orthorhombic barium manganese fluoride (BaMnF4) (Cmc21), (010) facet by r2SCAN+U -> γ_surf 0.38 J/m2
h-HfRuP, (10-11) facet by r²SCAN -> γ_surf 2.06 J/m2
rhombohedral SrCd(CO3)2 (R-3), (01-12) facet by r²SCAN -> γ_surf 0.55 J/m2
orthorhombic TaReSi (Ima2), (101) facet by r²SCAN -> γ_surf 2.26 J/m2
o-triiron boride, (201) facet by r²SCAN -> γ_surf 2.69 J/m2
cubic La3Ni4Ga4 (I-43m), (100) facet by r²SCAN -> γ_surf 1.40 J/m2
NaCl-type holmium arsenide, (100) facet by r²SCAN -> γ_surf 0.77 J/m2
HgCdSeS (R3m), (11-20) surface by r²SCAN -> γ_surf 0.29 J/m2